First-principles data

cubic GaN crystal with 10^16 magnesium atoms per cubic centimeter, grown at 1000 °C and anion share 1 in a hydrogen ambient of 10^−1 bar and subsequently heat-treated at 615 °C
functional: VASP (PBEsol with hybrid band edges)
remark: hydrogen from H2 or its compound with the anion, whichever gives it the lower chemical potential
acceptor ionisation energy: 0.127 eV